| compound | symmetry | system | method | remark | result |
|---|---|---|---|---|---|
| Ag₆GeO₈S | I4₁/amd, No. 141 | +1.5% shear deformation between [100] and [001] | HSE06 | - | calculated minimum direct energy gap 0.792 eV |
| Co₈P₈Se₃Te₅ | P1, No. 1 | (001) in-plane biaxial strain of -3%, no out-of-plane cell relaxation | TPSSh | - | calculated minimum direct energy gap 1.173 eV |
| O₆SY₂ | I4̄2m, No. 121 | - | GW (G0W0@r²SCAN) | - | calculated minimum direct energy gap 7.763 eV |
| As₂GaIn₂P | I4̄m2, No. 119 | - | MACE-MPA-0 (machine-learned potential) | without LO-TO splitting | ω_max(Γ) 305 cm-1 |
| MoTa₇ | R3̄m, No. 166 | +3.6% axial strain in the [11̄00] direction | r2SCAN | - | near-Fermi-level density of states (DOS, window half-width ≈ 0.2 eV) 1.156 states/eV per atom; E_strain 11.49 meV atom⁻¹; stress along the uniaxial loading direction (positive for tension) 5.813 GPa |
| C₄Cl₃CoGeO₄ | R3, No. 146 | with the lattice vectors of C₄Cl₃CoO₄Sn | r²SCAN+rVV10 | - | calculated VBM–CBM gap 3.29 eV |
| Ga₄Mn₃PdY₂ | P4̄m2, No. 115 | - | PBEsol | - | net spin moment 0.93 μB per atom |
| Cl₆Cs₂ScTl | P4/mmm, No. 123 | - | r2SCAN | - | enthalpy of formation -2.00 eV atom⁻¹ |